Computed values

Nb₂O₅ (space group Pbam), N_O center (site 2 of 3), 1 in 20; DFT (PBE); total spin magnetic moment of the cell 1 Bohr magnetons; maximum local spin moment 0.487 Bohr magnetons
ordered Ge₀.₂₅Si₀.₇₅O₂ (space group Cmmm), N_O center (site 3 of 3), 12.5% N; r2SCAN meta-GGA; total spin magnetic moment of the cell 1 Bohr magnetons; maximum local spin moment 0.611 Bohr magnetons
K₂PdCl₆ (space group Fm3̄m), S_Cl center, 4.17% S; AM05; total spin magnetic moment of the cell 1 Bohr magnetons; maximum local spin moment 0.845 Bohr magnetons
ordered LiTa₀.₅Nb₀.₅O₃ (space group R3), Ti_Nb center, 1 in 4; DFT (PBEsol) (remark: doubtful); total spin magnetic moment of the cell 0.999 Bohr magnetons; maximum local spin moment 0.101 Bohr magnetons
ordered Hf₀.₅Zr₀.₅O₂ (space group P4̄m2), N_O center (next to 2 Hf), under -1% of biaxial strain in the (001) plane, 25% N; LDA (VWN) (remark: doubtful: the moment doesn't fit the electron count, so bands are partly filled on this k-mesh); total spin magnetic moment of the cell 0.505 Bohr magnetons; maximum local spin moment 0.255 Bohr magnetons
Rb₂PtI₆ (space group Fm3̄m), neutral V_I center, 36-atom cell; LAK; total spin magnetic moment of the cell 1 Bohr magnetons; maximum local spin moment 0.383 Bohr magnetons
ordered In₀.₃₇₅Ga₀.₂₅Al₀.₃₇₅N (space group Pm), C_N center (site 5 of 8), 6.25% C; r2SCAN meta-GGA (remark: doubtful: two programs disagree under PBEsol); total spin magnetic moment of the cell 0.997 Bohr magnetons
ordered Mg₀.₅Cd₀.₅SnO₃ (space group R3), neutral V_Cd center, 40-atom cell; DFT (PBEsol); total spin magnetic moment of the cell 2 Bohr magnetons; maximum local spin moment 0.236 Bohr magnetons
KFeSe₂ (space group C2/c), Cd_Fe center, 1 in 8; DFT (PBEsol); total spin magnetic moment of the cell 4.014 Bohr magnetons; maximum local spin moment 2.871 Bohr magnetons
ordered In₀.₇₅Ga₀.₂₅Se₀.₅S₀.₅ (space group P3m1), Ge_In center (next to 1 Ga and 3 S), 16.7% Ge; r²SCAN+D3(BJ) (remark: doubtful); total spin magnetic moment of the cell 0.312 Bohr magnetons; maximum local spin moment 0.072 Bohr magnetons
BiF5 (space group I4/m), Hf substituting for Bi, 1 in 4; PBE+D3(BJ); total spin magnetic moment of the cell 1 Bohr magnetons; maximum local spin moment 0.385 Bohr magnetons
ordered CuIn₀.₅Ga₀.₅O₂ (space group P3̄m1), Pt_Cu center, 1 in 8; r2SCAN meta-GGA; total spin magnetic moment of the cell 1 Bohr magnetons; maximum local spin moment 0.202 Bohr magnetons